Task: estimate the DFT (r2SCAN) result for V3Sb2 (C2/m).
Answer: density of states at the Fermi level with spin-orbit coupling 0.47 per eV per atom

Task: estimate the DFT (r2SCAN) result for CeIrAlH2 (P63/mmc, hexagonal).
Answer: density of states at the Fermi level with spin-orbit coupling 0.45 per eV per atom

Task: estimate the DFT (r2SCAN) result for Sr2Au4In3Al (P-4m2, tetragonal).
Answer: density of states at the Fermi level with spin-orbit coupling 0.43 per eV per atom

Task: estimate the DFT (r2SCAN) result for YPt4Ag (F-43m, cubic).
Answer: density of states at the Fermi level with spin-orbit coupling 0.77 per eV per atom

Q: What does DFT (r2SCAN) give for Ba2Al7Sn (P-4m2, tetragonal)?
A: The density of states at the Fermi level with spin-orbit coupling is 0.22 per eV per atom.

Q: What does DFT (r2SCAN) give for La6CoRh2Au (R3, rhombohedral)?
A: The density of states at the Fermi level with spin-orbit coupling is 0.86 per eV per atom.

Task: estimate the r²SCAN+rVV10 result for RbUTiTe5 (Pmma, orthorhombic).
Answer: density of states at the Fermi level with spin-orbit coupling 0.30 per eV per atom

Q: What does DFT (r2SCAN) give for Sc4Sb3Se (Cmmm)?
A: The density of states at the Fermi level with spin-orbit coupling is 0.29 per eV per atom.

Q: What does DFT (r2SCAN) give for Ce8Re13B12 (R-3m, rhombohedral)?
A: The density of states at the Fermi level with spin-orbit coupling is 0.91 per eV per atom.

Q: What does DFT (r2SCAN) give for Ba2AuGe3 (P-6m2, hexagonal)?
A: The density of states at the Fermi level with spin-orbit coupling is 0.62 per eV per atom.

Q: What does r²SCAN+rVV10 give for Ba8Rh3Pt (R-3m, rhombohedral)?
A: The density of states at the Fermi level with spin-orbit coupling is 0.70 per eV per atom.

Q: What does r²SCAN+rVV10 give for La2YCoBi (P4/mmm, tetragonal)?
A: The density of states at the Fermi level with spin-orbit coupling is 0.78 per eV per atom.

Q: What does DFT (r2SCAN) give for Mg4GaSn (C2/m, monoclinic)?
A: The density of states at the Fermi level with spin-orbit coupling is 0.40 per eV per atom.

Q: What does DFT (r2SCAN) give for Cr4CoIr3 (I4/mmm, tetragonal)?
A: The density of states at the Fermi level with spin-orbit coupling is 1.22 per eV per atom and the cohesive energy with SOC is 4.84 eV/atom.

Task: estimate the DFT (r2SCAN) result for SrYAgSn (F-43m, cubic).
Answer: density of states at the Fermi level with spin-orbit coupling 0.37 per eV per atom

Q: What does DFT (r2SCAN) give for Ba4Au2In (Cmmm, orthorhombic)?
A: The density of states at the Fermi level with spin-orbit coupling is 0.88 per eV per atom.

Task: estimate the DFT (r2SCAN) result for HfTa2Ga2 (P4/mbm, tetragonal).
Answer: density of states at the Fermi level with spin-orbit coupling 0.52 per eV per atom

Task: estimate the DFT (r2SCAN) result for Ag4AuGa3 (I4/mmm, tetragonal).
Answer: density of states at the Fermi level with spin-orbit coupling 0.30 per eV per atom

Q: What does r²SCAN+rVV10 give for AgBiSbS4 (Imma, orthorhombic)?
A: The density of states at the Fermi level with spin-orbit coupling is 0.41 per eV per atom.

Task: estimate the DFT (r2SCAN) result for MnPd6Pt5 (Cmmm, orthorhombic).
Answer: density of states at the Fermi level with spin-orbit coupling 1.32 per eV per atom

Q: What does DFT (r2SCAN) give for YAu4In3 (R-3m, rhombohedral)?
A: The density of states at the Fermi level with spin-orbit coupling is 0.41 per eV per atom.

Q: What does DFT (r2SCAN) give for NdNi5Sn (P63/mmc, hexagonal) (remark: 4f levels left out)?
A: The density of states at the Fermi level with spin-orbit coupling is 0.68 per eV per atom.

Q: What does DFT (r2SCAN) give for Y6Ir5Al7 (P63/mcm)?
A: The density of states at the Fermi level with spin-orbit coupling is 0.46 per eV per atom and the cohesive energy with SOC is 5.52 eV/atom.

Task: estimate the DFT (r2SCAN) result for WPd9Cu2 (P4/mmm, tetragonal).
Answer: density of states at the Fermi level with spin-orbit coupling 0.85 per eV per atom